Computed values

1. Cu2ZnGeTe4 (I-42m), +1% biaxial strain in the (001) plane: r²SCAN energy relative to the unstrained structure 1.061 meV per atom, average in-plane stress (tensile positive) 0.661 GPa
2. SnPbS₂ (R-3m), under biaxial strain of +1.5% in the (11-20) plane: PET-OMat-S (machine-learned potential) energy relative to the unstrained structure 3.442 meV per atom, average in-plane stress (tensile positive) 1.372 GPa
3. ordered In₀.₂₅Ga₀.₇₅Se₀.₇₅S₀.₂₅ (P3m1), (0001) biaxial strain, ε_∥ = +2.4%, ε_⊥ = 0: SevenNet-l3i5+D3(BJ) (machine-learned potential) energy relative to the unstrained structure 9.502 meV per atom, average in-plane stress (tensile positive) 2.390 GPa
4. GaSe, sheet, -0.8% uniaxial strain along a shortest lattice vector: GGA-PBEsol energy relative to the unstrained structure 0.532 meV per atom, uniaxial stress as force per unit width (positive for tension) -0.585 N/m